| crystal | space group | case | measured | functional | remark | result |
|---|---|---|---|---|---|---|
| GeSiO4 | P-421m | (100) surface, 4.4 Å film | - | HSE06@PBE | - | electron affinity 3.5 eV |
| AuBe | P213 | neutral V_Au defect, in the beryllium-rich limit, using a cell of 32 atoms | - | DFT (r2SCAN) | doubtful | formation energy 1.1 eV |
| body-centered tetragonal In (001) surface | - | 18.3 Å thin film | - | optB88-vdW | doubtful | density of states within about 0.2 eV of the Fermi level 0.631 states/eV per atom |
| WMoS2Se2 | Pm | sheet, 2 layers | - | HSE06@PBE | doubtful | electron affinity 4.6 eV |
| CsKPdBr4 | Pmmm | neutral K vacancy, 28-atom cell | - | B3LYP | - | calculated widest gap near the Fermi level 2.110 eV; calculated gap between filled and empty levels 0.784 eV; net spin moment of the cell 1 μB; largest spin moment on one atom 0.107 μB |
| K2MgCl4 | I4/mmm | (100) surface, 7.4 Å film | - | PBE+D3(BJ) | doubtful: it includes the strain energy of another functional's geometry | surface energy 0.3 J/m² |
| RuPt | P-6m2 | - | - | DFT (r2SCAN) | - | volume 14 Å³ per atom |
| Mg4Sn2SiGeN8 | P1 | - | - | DFT-PBEsol | - | mean electron effective mass 0.23 electron masses |
| tetragonal SrTiO3 (100) surface | - | 5.5 Å thin film | SrTiO3 (Pm-3m): electron affinity 3.9 eV | DFT-PBE | - | electron affinity 2.3 eV |
| VOCl | Pmmn | freestanding sheet, 1 layer thick | - | DFT (LDA) | - | work function 5.4 eV |
| IrPd | P4/mmm | - | - | DFT-PBE | - | transverse speed of sound in a polycrystal 2.620 km/s; elastic Debye temperature 355.1 K |
| TaWC2 | P-6m2 | - | - | DFT (LDA) | - | density of states within about 0.4 eV of the Fermi level 0.474 states/eV per atom |
| WGeSi | Cmcm | - | - | DFT-PBEsol | - | density of states within about 0.2 eV of the Fermi level 0.159 states/eV per atom |
| Cd5S3Se2 (010) surface | Cm | 4.3 Å thin film | - | PET-MAD-S 1.6 (machine-learned potential) | - | surface energy 0.3 J/m² |
| chalcopyrite MgSiN2 | I-42d | neutral Mg vacancy, 32-atom cell | - | DFT-PBEsol | - | net spin moment of the cell 2 μB; largest spin moment on one atom 0.298 μB |
| Pb3C2Ge | P3m1 | (11-20) surface, 8.0 Å film | - | DFT (r2SCAN) | - | electron affinity 4.2 eV |
| LiCrPBr | P3m1 | - | - | DFT-PBE | - | net magnetic moment 0.8 μB per atom |
| PtPdSi2 | Pmn21 | (100) surface, 3.5 Å film | - | DFT-PBE | doubtful: it includes the strain energy of another functional's geometry | surface energy 1.2 J/m² |
| CuAu-ordered GaAlAs2 | P-4m2 | neutral V_Al defect, 32-atom supercell, referenced to the pure elements | - | PBE+D3(BJ) | doubtful: it includes the strain energy of another functional's geometry | formation energy 3.6 eV |
| SnSi3Ge4 | C2 | - | - | DFT-PBE | - | calculated widest gap near the Fermi level 0.441 eV; calculated gap between filled and empty levels 0.441 eV |
| InScN2 (010) surface | Cm | 7.1 Å thin film | - | DFT-PBEsol | - | calculated smallest direct gap 1.334 eV |
| In2SeS | P-3m1 | freestanding sheet, N = 2 layers | - | PBE+D3(BJ) | - | hole mass (harmonic mean over directions) 2.284 m_e |
| GaAl4P5 | R3m | (11-20) surface, 3.9 Å film | - | hybrid DFT (HSE06) | - | electron affinity 3.5 eV |
| ZrTi4N5 | R-3m | - | - | DFT (r2SCAN) | - | density of states within about 0.4 eV of the Fermi level 0.379 states/eV per atom |